DFT results

## CaAuAs (P6_3/mmc, hexagonal)
r2SCAN+rVV10 results
density ρ: 7.85 g/cm^3
cohesive energy E_c: 4.01 eV atom⁻¹
D(E_F): 0.029 per eV per atom

## LaHfO2(AsO4) (P-1)
r2SCAN+rVV10 results
average volume per atom: 13 A^3/atom

## CuCdO2 (I4_1/a, tetragonal)
r2SCAN+U results
remark: the magnetic order is undecided
maximum local moment m_max: 0.67 Bohr magnetons
saturation magnetization: 0.00 T
FM stabilisation energy against the most favourable competing order: -0.4 meV per magnetic atom

## Mn3Fe (R-3m), (10-17) surface
DFT (r2SCAN) results
work function: 4.3 eV

## GaGe2 (P-3m1, trigonal)
DFT (r2SCAN) results
density ρ: 5.38 g/cm^3
cohesive energy E_c: 3.50 eV atom⁻¹
D(E_F): 0.055 per eV per atom

## Bi2MoO5 (Pc)
r2SCAN+rVV10 results
net magnetization: 0.0 μ_B/atom

## Cs2ErInBr2Cl4 (P4/mnc, tetragonal)
HSE06, on r2SCAN+rVV10's cells results
remark: 4f levels left out
dE_g/d(ln V) (HSE06): 4.05 eV
pressure coefficient of the HSE06 band gap: -205.8 meV per GPa

## Mn4Rh3Pt(1 0 1) (P4/mmm, tetragonal)
DFT (r2SCAN) results
work function: 4.3 eV

## TlNiInI6 (P312, trigonal)
r2SCAN+U results
density ρ: 5.21 g/cm^3
energy relative to competing phases: 58 meV atom⁻¹

## AlP3O6F6(11-20) (R-3c, rhombohedral)
r2SCAN+rVV10 results
ionization potential: 8.5 eV

## Y2Cu2O5 (Pnma)
r2SCAN+U results
bulk modulus B_0: 117 GPa

## Ce2Co3AlH6 (R-3m, rhombohedral), NM calculation
DFT (r2SCAN) results
E_f: -0.3 eV atom⁻¹

## GaSn3As5 (Cm, monoclinic)
r2SCAN+rVV10 results
average volume per atom: 23 A^3/atom

## NaLaAlMoO6 (P4/nmm, tetragonal)
hybrid DFT (HSE06) results
average volume per atom: 11 A^3/atom

## Ca2RhO5 (Pna2_1, orthorhombic)
DFT (r2SCAN) results
bulk modulus B_0: 90 GPa